r2SCAN meta-GGA run on Al2PSb (R-3m, rhombohedral) finished: basal-plane ρλ = 10.92 10⁻¹⁶ Ω m², ρ0λ along c = 16.24 10⁻¹⁶ Ω m²
DFT (PBEsol) run on α′-Ag3In, -1.5% isotropic strain within the (001) plane finished: basal-plane ρλ = 8.873 10⁻¹⁶ Ω m², ρ0λ along c = 9.303 10⁻¹⁶ Ω m²
DFT (PBE) run on tetragonal ZrH2 finished: basal-plane ρλ = 19.79 10⁻¹⁶ Ω m², ρ0λ along c = 17.92 10⁻¹⁶ Ω m²
r2SCAN meta-GGA run on NbTaN2 (P-3m1, trigonal) finished: basal-plane ρλ = 16.05 10⁻¹⁶ Ω m², ρ0λ along c = 17.61 10⁻¹⁶ Ω m²
r2SCAN meta-GGA run on B2 CoAl (Pm-3m, cubic), -1.6% isotropic strain within the (001) plane finished: basal-plane ρλ = 22.31 10⁻¹⁶ Ω m², ρ0λ along c = 15.02 10⁻¹⁶ Ω m², strain energy Es = 7.007 meV atom⁻¹, mean in-plane stress (negative in compression) = -5.939 GPa
DFT-LDA run on Pd, uniaxially strained by +2.4% along [001] finished: basal-plane ρλ = 3.982 10⁻¹⁶ Ω m², ρ0λ along c = 3.997 10⁻¹⁶ Ω m², strain energy Es = 2.685 meV atom⁻¹, σ (uniaxial, tension positive) = 2.543 GPa
r2SCAN meta-GGA run on B2 RhAl (Pm-3m), -1.5% uniaxial strain along [111], other dimensions held finished: basal-plane ρλ = 17.29 10⁻¹⁶ Ω m², ρ0λ along c = 17.53 10⁻¹⁶ Ω m², strain energy Es = 3.683 meV atom⁻¹, σ (uniaxial, tension positive) = -6.100 GPa
r2SCAN meta-GGA run on TiTaMo2 (P4mm, tetragonal) finished: basal-plane ρλ = 5.750 10⁻¹⁶ Ω m², ρ0λ along c = 8.819 10⁻¹⁶ Ω m²